Calculated properties

According to r2SCAN+rVV10, GeSe3TeZr [No. 36] has a m*_DOS,h of 0.69 m₀, an effective DOS Nv (T = 300 K) of 1.4e+19 cm⁻³ and an energy offset between the first and second valence bands of 0.48 eV. At the DFT (r2SCAN) level, Ge3Ta3Ti2 [No. 193] shows an average net Bader charge per Ti atom of 1.13 e, an average net Bader charge per Ta atom of 0.69 e and an average net Bader charge per Ge atom of -1.45 e. According to DFT (r2SCAN), NO3Ra2U [No. 71] has an effective mass of electrons of 0.98 m₀. According to r2SCAN+rVV10, KTb(C2O4)(SO4)·H2O [No. 14] has a m*_DOS (electrons) of 4.4 m₀, an electron effective density of states (Nc) at 300 K of 2.4e+20 cm⁻³, an energy difference between the first and second conduction bands of 0.00 eV, a valence-band hole effective mass of 20 m₀, a m*_DOS,h of 14 m₀ and an effective DOS Nv (T = 300 K) of 1.3e+21 cm⁻³.